Simulation summary

Q: What does DFT-r2SCAN give for Ba2LaRh9 [R-3m]?
A: The interband ε2 (3 eV) is 14 and the interband ε2 (5 eV) is 7.1.

Task: estimate the DFT-r2SCAN result for GaPt₈Si₂ [C2/m, monoclinic].
Answer: mean Bader basin volume (Pt) 19.4 Å³, mean Bader basin volume (Ga) 9.4 Å³ and mean Bader basin volume (Si) 6.8 Å³

Task: estimate the DFT-r2SCAN result for Bi₃O₂F₅ [Pnma, orthorhombic].
Answer: electron effective mass 0.77 m_e

Q: What does r2SCAN+U give for Ba2CaCuFe2F14 [C2/c]?
A: The mean Bader basin volume (Ba) is 23.4 Å³, the mean Bader basin volume (Ca) is 11.3 Å³, the mean Bader basin volume (Cu) is 9.1 Å³, the mean Bader basin volume (Fe) is 7.2 Å³ and the mean Bader basin volume (F) is 13.7 Å³.

Task: estimate the DFT-r2SCAN result for Sn₄PtIr₃Ba₂ [P-4m2, tetragonal].
Answer: density 10.7 g/cm³

Task: estimate the DFT-r2SCAN result for Ta8Fe [I4/mmm].
Answer: states at Fermi level with spin-orbit coupling 1.04 per eV per atom and cohesive energy with spin-orbit coupling 7.17 eV/atom

Q: What does r2SCAN+rVV10 give for Ba2N [R-3m]?
A: The quadrupole coupling size (N) is 0.194 MHz and the highest NQR line (N) is 0.146 MHz.

Q: What does r2SCAN+rVV10 shifted to the HSE06 gap give for C3H4KN9O3 [P-1]?
A: The refractive index at 589 nm (at 30° from b) is 1.65, the refractive index at 589 nm (at 28° from a) is 1.71 and the refractive index at 589 nm (at 29° from c) is 1.85.

Q: What does DFT-r2SCAN give for Zn₂Au₈Ti [C2/m, monoclinic]?
A: The volume is 16.7 Å³/atom.

Task: estimate the r2SCAN shifted to the HSE06 gap result for MoTaKO₆ [P3, trigonal].
Answer: refractive index at long wavelengths 1.98, electronic permittivity 3.92, refractive index at 589 nm 2.04, birefringence at long wavelengths 0.232, birefringence at 589 nm 0.262 and Abbe number 23

Task: estimate the r2SCAN + SOC result for GaKH₂ [Cmcm, orthorhombic].
Answer: r2SCAN gap with the coupling 1.46 eV

Task: estimate the DFT-r2SCAN result for EuRb₃Si₂O₇ [P6₃/mmc, hexagonal].
Answer: mean Bader charge (Rb) 0.85 e, mean Bader charge (Eu) 2.16 e, mean Bader charge (Si) 3.31 e and mean Bader charge (O) -1.62 e

Q: What does DFT-r2SCAN give for ordered Hf₀.₅Ti₀.₅Cu [Pmmn, orthorhombic]?
A: The mean Bader charge (Hf) is 1.30 e, the mean Bader charge (Ti) is 1.12 e and the mean Bader charge (Cu) is -1.21 e.

Q: What does DFT-r2SCAN give for Zn₆NiZr₂ [P-3m1, trigonal]?
A: The permittivity at 633 nm (ε1) is -1.1 and the permittivity at 633 nm (ε2) is 18.

Q: What does r2SCAN+rVV10 shifted to the HSE06 gap give for SnRbAs [P3m1, trigonal]?
A: The refractive index at 589 nm (across c) is 3.87 and the refractive index at 589 nm (along c) is 2.80.

Q: What does r2SCAN+rVV10 give for C₄H₁₈B₁₂ [C2/c, monoclinic]?
A: The shear modulus is 4.1 GPa, the Young's modulus is 10.6 GPa, the Poisson ratio is 0.30, the density is 1.14 g/cm³, the hydrostatic bulk modulus is 8.8 GPa and the universal anisotropy index is 7.0.

Task: estimate the DFT-HSE06 result for AlYb₂SbO₆ [I4/m, tetragonal].
Answer: theoretical least direct gap 0.56 eV

Q: What does DFT-r2SCAN give for Zn₄Ag₂Ca₃ [C2/m, monoclinic]?
A: The states at the Fermi level per eV per atom of its element (Ca 3d) is 0.64, the states at the Fermi level per eV per atom of its element (Ag 4d) is 0.030 and the states at the Fermi level per eV per atom of its element (Zn 3d) is 0.005.

Q: What does DFT-r2SCAN give for Hf₆CN₅ [C2/m, monoclinic]?
A: The permittivity at 633 nm (ε1) is -14 and the permittivity at 633 nm (ε2) is 2.4.

Q: What does DFT-r2SCAN give for ZnPtRhZr [I-4m2, tetragonal]?
A: The plasma frequency is 5.10 eV, the rms Fermi velocity is 7.47 ×10⁵ m/s, the resistivity times mean free path is 14.3 ×10⁻¹⁶ Ω m², the lowest plasma frequency is 2.89 eV, the highest plasma frequency is 7.83 eV and the resistivity times mean free path along best axis is 6.07 ×10⁻¹⁶ Ω m².

Q: What does DFT-r2SCAN give for MoNaTeO₆ [P-31c, trigonal]?
A: The formation energy is -1.62 eV/atom.

Task: estimate the DFT-r2SCAN result for AuIrNb₆ [Pm-3, cubic].
Answer: reflectance (450 nm) 67 %, reflectance (550 nm) 65 %, reflectance (633 nm) 67 % and reflectance (650 nm) 68 %

Q: What does r2SCAN shifted to the HSE06 gap give for Ca₂LiIO₆ [R-3, rhombohedral]?
A: The onset of direct absorption at 1 per μm is 5.45 eV, the theoretical onset above band gap is 0.43 eV, the onset of direct absorption at 10 per μm is 5.91 eV, the direct absorption at 589 nm is 0.00 per μm and the efficiency of an ideal solar cell 0.5 μm thick by direct absorption is 0.0 %.

Q: What does DFT-r2SCAN give for Pu3Au4Zn2 [C2/m]?
A: The mean Bader charge (Pu) is 1.39 e, the mean Bader charge (Au) is -1.08 e and the mean Bader charge (Zn) is 0.08 e.

Q: What does DFT-r2SCAN give for Ni₂CoMn [P4/mmm, tetragonal]?
A: The field gradient Vzz (Mn) is 0.40 ×10²¹ V/m², the field gradient's asymmetry (Mn) is 0.00, the quadrupole coupling size (Mn) is 3.19 MHz, the highest NQR line (Mn) is 0.958 MHz, the field gradient Vzz (Co) is 7.70 ×10²¹ V/m² and the field gradient's asymmetry (Co) is 0.00.

Q: What does DFT-HSE06 give for C₂₂H₁₈F₄I₂N₂S₂ [P-1, triclinic]?
A: The theoretical band gap is 3.51 eV.

Task: estimate the r2SCAN+U result for U3O7F [Amm2].
Answer: mean Bader charge (U) 2.94 e, mean Bader charge (O) -1.15 e and mean Bader charge (F) -0.77 e

Task: estimate the DFT-r2SCAN result for RhLa₆Ge₂ [P-62m, hexagonal].
Answer: states at the Fermi level 1.11 per eV per atom

Task: estimate the r2SCAN+rVV10 result for C17H14N2O2 [P-1].
Answer: hole mass (at 10° from [1−1−1]) 6.8 m_e, hole mass (at 4° from [01−1]) 22 m_e and hole mass (at 18° from the normal to the bc plane) 50 m_e

Q: What does DFT-r2SCAN give for Zr3Ti3NiSb2 [P-62m]?
A: The states at Fermi level with spin-orbit coupling is 0.56 per eV per atom.

Task: estimate the DFT-r2SCAN result for HfMgSr₂S₅ [Cmc2₁, orthorhombic].
Answer: electron mass (along a) 0.23 m_e, electron mass (along c) 1.3 m_e and electron mass (along b) 4.8 m_e

Task: estimate the r2SCAN+U result for NiGeAsO6 [P-31c].
Answer: site moments (Ni) 1.82 μB and site moments (O) 0.18 μB